[PBEsol on HSE06 geometries] wurtzite AlN (P63mc), Zr on Al's site next to a vacancy of N, charge 0, spin 1, about Cs symmetry, nucleus: Al with 3 N at 1.90 to 1.92 Å, 2.93 Å from the atom with the most spin, mean of 2 alike (remark: the isotropic part lacks core polarization): a_iso(²⁷Al) = 84.0 MHz, b(²⁷Al) = (A∥ − A_iso)/2 = 7.11 MHz
[PBEsol on HSE06 geometries] alpha-Al2O3 (R-3c), Y on Al's site next to Zn on Al's site, charge +2, spin 3/2, about C1 symmetry, nucleus: Al with 6 O at 1.83 to 2.00 Å, 1.91 Å from the atom with the most spin (remark: the ground state is unsure; the isotropic part lacks core polarization): a_iso(²⁷Al) = -5.90 MHz, b(²⁷Al) = (A∥ − A_iso)/2 = 0.24 MHz